Simulation summary

hafnium dioxide (HfO₂) (space group P6₂22) | GGA-PBEsol | ΔHf: -3.28 eV/atom; vs observed: HfO2 (phase not stated): formation enthalpy -271.5 kcal/mol (298 K)
PbGe₅C₂ (space group P3m1) | r²SCAN+rVV10 | ΔHf: 1.16 eV/atom
AuCu₂ (space group I4/mmm) | MACE-MPA-0 (machine-learned potential) | ΔHf: -0.02 eV/atom
BaPd2As2 (space group I4/mmm), started as C2/m | GGA-PBEsol | ΔHf: -0.81 eV/atom